First-principles data

formula & space group & case & functional & result \\
\hline
TiAs & P63/mmc & (11-20) surface, 9.0 Å film & PET-OMat-S (machine-learned potential) & surface energy 1.3 J/m2 \\
half-Heusler TiNiSn(110) surface & - & thickness t = 10.4 Å & DFT (PBEsol) & mean distance to the nearest neighbour 2.476 Å; distance between the film's outermost nuclei 8.605 Å; shortest distance between two atoms 2.377 Å \\
CdTe & - & (110) film, about 12 Å thick & DFT (PBEsol) & calculated band gap 1.2 eV \\
NiSb2 & Pnnm & (001) surface, 7.8 Å film & DFT (PBE) & surface energy 0.8 J/m2 \\